DFT results

At the r2SCAN+rVV10 level, H/β-Si3N4(10-10) (4.5 adatoms per nm² on the initially bare surface) (A = 1.32 nm² per surface cell) (remark: a rebuilt layer, which a real surface needn't reach) shows a mean Bader charge of added H bonded to 1 Si of -0.71 e and an average H–Si bond length of added H bonded to 1 Si of 1.475 Å.